DFT results

We ran SOGGA on rutile CrO$_2$ (remark: not the ground state) and found that its density of states within about 0.2 eV of the Fermi level is 0.717 states/eV per atom and its largest spin moment on one atom is 1.737 μB.
We ran DFT-LDA on AgAu$_5$ in P4/mmm and found that its density of states within about 0.2 eV of the Fermi level is 0.302 states/eV per atom.
When AlWO$_4$ in Cmmm is calculated with rMS-RPBEl, the density of states within about 0.2 eV of the Fermi level is 0.202 states/eV per atom.
When Ba3Si5 in P-62m is calculated with DFT (PBEsol), the density of states within about 0.2 eV of the Fermi level is 0.361 states/eV per atom, the shear modulus (Hill average) is 32.54 GPa, the Young's modulus (Hill average) is 78.46 GPa, the elastic constant C11 is 91.34 GPa, the elastic constant C12 is 22.60 GPa and the elastic constant C13 is 25.26 GPa.